{"compound": "AgCu3", "space_group": "P4/nmm", "method": "PET-OMAD-S (machine-learned potential)", "elastic constant C44 [GPa]": 75.37, "VRH Poisson's ratio": 0.394, "longitudinal wave velocity of the polycrystalline aggregate [km s⁻¹]": 4.333, "S-wave velocity of the polycrystalline material [km s⁻¹]": 1.814, "Debye temperature derived from elastic moduli [K]": 261.8}
{"compound": "La2Ir4AlSn3", "space_group": "P-4m2", "system": "Cd-for-Al substitution, substitution level 1/4", "method": "HSE", "average DOS within approximately ±0.4 eV of the Fermi level [states/eV per atom]": 0.481}
{"compound": "Ti2Pd2InGa", "space_group": "P-6m2", "system": "neutral In vacancy, supercell of 36 atoms", "method": "r²SCAN", "average DOS within approximately ±0.4 eV of the Fermi level [states/eV per atom]": 0.646}
{"compound": "Bi2O2ClBr", "space_group": "P4mm", "system": "two-dimensional crystal, number of layers: 1", "method": "r2SCAN+D3(BJ)", "electron effective mass [m0]": 0.27}
{"compound": "SrAs2SeS3", "space_group": "P1", "method": "r²SCAN", "electron effective mass [m0]": 0.39}
{"compound": "TaRhNiCu", "space_group": "I-4m2", "method": "SevenNet-l3i5 (machine-learned potential)", "lowest optical phonon frequency at Γ (imaginary shown as negative) [cm-1]": 110.4}
{"compound": "FePd6Au5", "space_group": "Cmmm", "method": "r²SCAN", "bulk modulus B [GPa]": 168}
{"compound": "AgInSe2", "space_group": "R-3m", "system": "Mn-for-Ag substitution, substitution level 1/7", "method": "GGA-PBEsol", "average DOS within approximately ±0.4 eV of the Fermi level [states/eV per atom]": 0.280, "spin polarisation in the vicinity of the Fermi level [%]": 15.73, "cell spin magnetic moment [μ_B]": 4.704, "largest on-site spin moment [μ_B]": 4.226}